First-principles data

| formula | space group | system | method | remark | result |
|---|---|---|---|---|---|
| La2TiO5 | Pnma | O vacancy, site 4c at 0.26 0.25 0.38 | DD-RSH-CAM | further charges may be stable | transition level above valence band (+2/0) 5.08 eV; transition level below conduction band (+2/0) 1.69 eV |
| zinc-blende SiGe | - | B–vacancy defect pair (B_Si–V_Ge), ordered arrangement of the alloy atoms | r2SCAN | B_Si–v_Ge(-1) can rearrange into a lower defect; B_Si–v_Ge(-2) can rearrange into a lower defect | transition level above valence band (-1/-2) 0.77 eV |